Simulation summary

Q: What does Meep, on r2SCAN+rVV10 with the gap of HSE06 give for AgCuHgSiS4 in I-4, tetragonal?
A: The wire-grid polarisation extinction ratio for 248 nm light is 37.8 dB and the wire-grid transmittance T at λ = 248 nm is 38 %.

Task: estimate the Meep, on r2SCAN result for La3ZnO6 in Cmc2_1, orthorhombic.
Answer: wire-grid polarisation extinction ratio for 248 nm light 2.4 dB and wire-grid transmittance T at λ = 248 nm 92 %

Task: estimate the Meep, on r2SCAN+rVV10 result for AgBiTe2 in R-3m.
Answer: wire-grid polarisation extinction ratio for 248 nm light 5.8 dB and wire-grid transmittance T at λ = 248 nm 33 %

Task: estimate the Meep, on r2SCAN result for YPd2Si in Pnma, orthorhombic.
Answer: wire-grid polarisation extinction ratio for 248 nm light 26.3 dB and wire-grid transmittance T at λ = 248 nm 44 %